Calculated properties

formula	symmetry	system	method	remark	result
Bi2MnSe4	-	two-dimensional crystal	DFT-LDA	-	electron affinity (EA) 4.83 eV
tetragonal Al3As2Sb	I-4m2	-	DFT-LDA	without LO-TO splitting	top zone-centre optical mode 375 cm⁻¹
orthorhombic In2N4ScY	Pmmm	[001] axis strained uniaxially by +3%	TPSS	-	computed band gap Eg 0.00 eV
trigonal ordered Mg2Ge0.5Si0.5O4	P3m1	lattice fixed to that of Mg4SnSiO8	DFT (PBEsol)	-	computed band gap Eg 3.55 eV